First-principles data

At the r2SCAN+rVV10 level, strontium lanthanum indium oxide (SrLaInO<sub>4</sub>) in I4mm, tetragonal shows a directionally averaged hole effective mass (harmonic mean) of 0.722 m_e.
According to rSCAN, calcium zinc oxide (CaZn<sub>3</sub>O<sub>4</sub>) in Amm2, orthorhombic has an electron effective mass m* of 0.26 m_e.
At the GGA-PBEsol level, cesium thallium titanium fluoride (CsTlTiF<sub>6</sub>) in P3m1, trigonal (-1% uniaxial deformation along [11-20]) shows an average transverse strain of 0.534 %.
According to revPBE, lanthanum yttrium chromium oxide (LaYCr<sub>2</sub>O<sub>6</sub>) in R3, rhombohedral (+2% uniaxial deformation along [0001]) has a largest local spin magnetic moment μ<sub>spin</sub> of 2.547 μ_B.
At the GGA-PBEsol level, LuBiAl2O6 in R3 (+1.2% biaxial strain in the (0001) plane) shows a directionally averaged hole effective mass (harmonic mean) of 1.552 m_e.
At the EAM (force field) level, the Fe-W compound Fe<sub>2</sub>W in P6<sub>3</sub>/mmc, hexagonal (under +2.4% shear between [0001] and [1-100]) shows a strain energy per atom of 2.073 meV atom⁻¹ and a σ<sub>shear</sub> of 2.167 GPa.
According to MACE-MPA-0+D3(BJ) (machine-learned potential), In<sub>2</sub>SSe<sub>2</sub> in P3m1, trigonal has a ΔE<sub>f</sub> of -0.57 eV/atom.
At the MEAM (force field) level, the Pt-Cu compound PtCu<sub>2</sub> in C2/m, monoclinic ((001) plane strained biaxially by +1%) shows a volume of 13.1 Å³ per atom.
At the DFT-LDA level, Ag2CaH2Cl2 in P4/mmm shows a volume of 19.1 Å³ per atom.
At the DFT-LDA level, GeSiN<sub>2</sub>O in Cc, monoclinic (under biaxial strain of +3% in the (001) plane, other dimensions fixed) shows a directionally averaged hole effective mass (harmonic mean) of 2.335 m_e.
According to GGA-PBE, a two-dimensional crystal of ordered Sn<sub>0.5</sub>Ge<sub>0.5</sub>S<sub>2</sub> (uniaxial ΔL/L<sub>0</sub> = +2% along the in-plane direction orthogonal to a shortest lattice vector) has an in-plane lateral strain of -0.480 %.
According to r2SCAN0, Sc2InAlO6 in R3 (R3 order with 77% unlike pairs) has a calculated E<sub>gap</sub> of 6.32 eV.
At the GGA-PBE level, bismuth manganese iron oxide (Bi<sub>2</sub>MnFeO<sub>6</sub>) in R3, rhombohedral shows a density of states within about 0.2 eV of the Fermi energy of 0.447 states/eV per atom and a largest local spin magnetic moment μ<sub>spin</sub> of 3.499 μ_B.
Experiment gives TiO2 (rutile, P42/mnm) an electronic permittivity of 7.37 (weighted mean over directions). According to DFT-LDA, titanium dioxide in Fd-3m, cubic has an average high-frequency dielectric constant of 3.246 and a frequency of the lowest Γ-point optical mode (negative values denote imaginary frequencies) of 30.33 cm-1.
At the GGA-PBEsol level, ordered Si<sub>0.5</sub>Ge<sub>0.5</sub> in Ama2, orthorhombic (uniaxial [010] strain of +2%, laterally clamped) shows a mean nearest-neighbor separation of 2.397 Å, a minimum first-shell coordination distance d<sub>min</sub> of Si of 2.382 Å and a d<sub>max</sub> from Si to its first coordination shell of 2.443 Å.
When unstrained ZrB2 (AlB2 type, P6/mmm) is measured, a = 3.17 Å. When unstrained ZrB2 (P6/mmm) is measured, the density is 6.17 g/cm³ (ceramic, hot-pressed). According to GGA-PBE, AlB2-type zirconium diboride ((0001) plane strained biaxially by -1.2%) has a lattice parameter along the a axis of 3.130 Å, a cell parameter along the c axis of 3.559 Å, a crystal density of 6.205 g/cc, a mean nearest-neighbor separation of 2.050 Å, a minimum first-shell coordination distance d<sub>min</sub> of B of 1.807 Å and a d<sub>max</sub> from B to its first coordination shell of 1.807 Å.